compound; case; method; remark; transition-state B–F bond length for the bond being broken [Å]; absolute value of the transition-state imaginary frequency, frozen slab [cm-1]; q_Bader(ads) at the TS [e]; zero-point vibrational energy correction to the forward reaction barrier [eV]
BF* → B* + F* on B-precovered Mo(321) (23.4 B atoms/nm²); lateral cell area: 1.11 nm²; rev-vdW-DF2; the layer has a lower arrangement that the search missed; 1.91; 57; -0.97; -0.03
the reaction BH2F* → BH2* + F* on Ru(0001); -; rev-vdW-DF2; -; 2.32; 138; -0.64; 0.02
BF₂* dissociation to BF* + F* at the (110) surface of tungsten; -; rev-vdW-DF2; -; 1.83; 257; -0.87; -0.05